First-principles data

* bond scission of adsorbed C$_{2}$H$_{5}$ that gives CH$_{3}$* and CH$_{2}$* on the Al-terminated (100) surface of RuAl: rev-vdW-DF2 C-C distance in the transition state (breaking bond) 2.31 Å, magnitude of the transition state's imaginary frequency (rigid slab) 530 cm-1, net Bader charge on the adsorbate in the transition state -1.23 e, zero-point correction to the forward barrier -0.14 eV
* the reaction CH3C(C)NH* → CH3CNH* + C* on Rh(111): rev-vdW-DF2 C-C distance in the transition state (breaking bond) 1.97 Å, magnitude of the transition state's imaginary frequency (rigid slab) 375 cm-1, net Bader charge on the adsorbate in the transition state -0.44 e, zero-point correction to the forward barrier -0.07 eV
* elementary step CH$_{2}$C(C)O* + * → CH$_{2}$* + CCO* on Ru(0001): rev-vdW-DF2 C-C distance in the transition state (breaking bond) 1.91 Å, magnitude of the transition state's imaginary frequency (rigid slab) 435 cm-1, net Bader charge on the adsorbate in the transition state -0.92 e, zero-point correction to the forward barrier -0.12 eV
* the reaction CHCHCH* → C2H2* + CH* on Al-terminated θ-CuAl2(001): rev-vdW-DF2 (remark: a much lower path may exist) C-C distance in the transition state (breaking bond) 2.13 Å, magnitude of the transition state's imaginary frequency (rigid slab) 336 cm-1, net Bader charge on the adsorbate in the transition state -3.29 e, zero-point correction to the forward barrier -0.10 eV